According to r2SCAN, Cl at the coincidence-site interface joining Mo(001) to TiN(001) (A = 0.79 nm² per solute, coincidence lattice of 8:9 surface meshes, azimuthal rotation 45°, TiN strained by -0.7% and -0.7%) (remark: not checked against measurements; an idealized interface, with no sites tried inside the TiN) has a lowest segregation energy, referenced to a substitutional site in bulk Mo (negative values favour segregation) of -3.34 eV.
According to PBEsol, site-exchange disorder in Al$_{5}$Mo [R$\bar{3}$c] (S$_{LRO}$ = -0.01, versus 1 for the ordered crystal and 0 for random site occupancy) (remark: a cell changed shape, which a film might not allow) has a density of 4.11 g/cm^3 and a volumetric strain with respect to the ideal crystal with an equal number of sites (error bar of at least 0.5 percentage points) of 2.6 %.
According to r2SCAN, an In atom (with a share of the trapped electrons; neighbours O at 2.10, 2.23, 2.36 and 2.37 Å; nearest metal Zn at 2.81 Å; 5.36 Å from the defect) at interstitial H (charge -1; as a hydroxyl; nearest metals Ga at 2.5 Å, Ga at 2.6 Å, Zn at 2.7 Å, Zn at 2.7 Å and Zn at 3.0 Å) in a-InGaZnO (In:Ga:Zn = 2:1:2) (remark: such values missed their lab check, which had only other elements; a learned potential made the glass; it may ionize in a larger cell; metals trap two of the electrons, and in HSE06 such forms are almost never as stable as charge +1; includes a lasting rearrangement of the glass) has a nuclear quadrupole interaction constant C_Q(¹¹⁵In) of -314 MHz and a η (EFG) of 0.61.
According to one-shot HSE06 on r²SCAN+rVV10 orbitals and geometries, a free-standing (-201) film of 6 cation layers cut from β (C2/m) Ga2O3 (indexed on a 12.2 × 3.0 × 5.8 Å cell, 2×1 cell, with 2 HCl taken up on each face per 45 Å² cell) (remark: not checked against measurements; sensitive to the arrangement of H; the k-mesh can miss a band edge) has an E$_{vac}$ − E$_{VBM}$ averaged over both surfaces of 8.21 eV, a mean electron affinity of the two faces of 5.07 eV and a calculated bandgap energy (counting any surface states) of 3.1 eV.
At the r2SCAN level, an O atom (bonded to 3 In at 2.07 to 2.15 Å) in amorphous-phase In$_{2}$O$_{3}$ (defect-free, melt-quenched sample 4) (remark: such values missed their lab check; a learned potential made the glass) shows a ¹⁷O quadrupole coupling constant (C_Q) of 4.84 MHz and a η (EFG) of 0.35.
At the HSE06 on r²SCAN geometries level, an H atom (of a hydroxyl; nearest O at 0.991 and 1.71 Å; its O has Zn at 1.94 Å (which has 4 O), Zn at 2.22 Å (5 O), In at 2.26 Å (6 O)) at interstitial H (charge +1; as a hydroxyl; nearest metals Zn at 2.2 Å, Zn at 2.3 Å, Zn at 2.4 Å, In at 2.8 Å and In at 2.9 Å) in a-InGaZnO (In:Ga:Zn = 5:1:6) (remark: such values missed their lab check, which had only other elements; a learned potential made the glass) shows a ²H quadrupolar coupling constant (C_Q) of 0.213 MHz and a η (EFG) of 0.06.
At the rev-vdW-DF2 level, an adlayer of atomic B on Co(0001) (0.85 nm² cell) (remark: lies above a mixture of thinner and denser layers in rev-vdW-DF2; may be far too high, as forms that rebuild the surface were set aside) shows a work function of the adsorbate-covered surface at 12.9 per nm² of 5.25 eV and a mean Bader charge per adsorbate at 12.9 per nm² of -0.11 e.
According to transition-state theory on rev-vdW-DF2//r²SCAN+rVV10, the reaction Hf(NMe2)4 → Hf(NMe2)3* + NMe2* (Hf(NMe2)4 = tetrakis(dimethylamido)hafnium) on amorphous Ta2O5 with 4.7 OH per nm² (1.27 nm² cell, gas at 10 Pa) (remark: this method missed its lab check on sticking probabilities; crowded by its periodic images; one patch of a glass that a learned potential made; the slab has a lower form; with estimated vibrations) has a decadic logarithm of the rate coefficient in s⁻¹ for reaction out of the adsorbed state at 250 °C of 8.8.
At the ωB97M-V//ωB97X-D3(BJ) level, the formation of the CFCl⁺/F⁻ ion pair in electron collisions with free CF$_{2}$Cl molecules (remark: not checked against measurements) shows a thermochemical threshold at 0 K of 10.70 eV.
At the harmonic transition-state theory on rev-vdW-DF2 level, the decomposition of surface-bound SiOH to surface-bound OH and silicon adatom on Mo(111) (remark: this method missed its lab check on barriers) shows a log10 of the forward rate constant in s⁻¹ at 200 °C of 10.7, a log10 of the forward rate constant in s⁻¹ at 300 °C of 11.1, a log10 of the forward rate constant in s⁻¹ at 400 °C of 11.4 and a log10 of the reverse rate constant in s⁻¹ at 300 °C, per site at unit coverages of 6.8.
According to PBEsol, a 4-atom Rh cluster on Si(111), with one CH3 on each top Si atom (lowest form found, unreacted with the surface) (remark: the same calculation in r2SCAN+rVV10 missed its lab check; rests on an intact structure that is metastable against reacting with the surface) has an E$_{f}$/atom, referenced to the bulk metal of 3.18 eV and an E$_{b}$/n relative to isolated gas-phase atoms (positive = bound) of 3.49 eV.
According to r²SCAN ΔSCF on r²SCAN+rVV10 geometries, a surface Al atom (bonded to 4 O, and to O of the adsorbate; 1.5 Å below the adsorbate-free surface's top heavy atom) beside reacted HCHO (turned into CH3O2 (with OH from the slab, on Al)) on amorphous Al$_{2}$O$_{3}$ with 7.2 OH groups/nm² (θ = 0.90 nm⁻²) (remark: one small patch, and a learned potential made the glass; the surface is metastable, as it has a lower form; its calibration, in a metal, may not carry over; other products may be lower) has an Al 2p3/2 BE (vs. E$_{vac}$ of the adsorbate-free surface, one-point calibration to experiment) of 79.65 eV.